Simulation summary

LAK on r2SCAN geometries gives an O atom (bonded to 3 Ga; 3.72 Å from the defect) at interstitial H (charge +1; as a hydroxyl; nearest metals Ga at 2.4 Å, Ga at 2.7 Å, Ga at 3.1 Å, Ga at 3.3 Å and Ga at 3.3 Å) in amorphous Ga2O3 (a-Ga2O3) (remark: such values missed their lab check; a learned potential made the glass) an electric quadrupole coupling constant C_Q of the O-17 nucleus of 5.13 MHz. HISS gives the Ti vacancy in tetragonal TiSrO3 (spin state with total moment 1 μB for defect charge -1 and 0 μB for defect charge -2, metastable form of the defect at charge -1) (remark: one charge is never the lowest (negative U); depends on the cell's size; the host itself traps this carrier about as well; may include a distortion of the host itself; this method missed its lab check) a double acceptor level (1−/2−) above Ev of 0.95 eV and a double acceptor level (1−/2−) below Ec of 3.11 eV.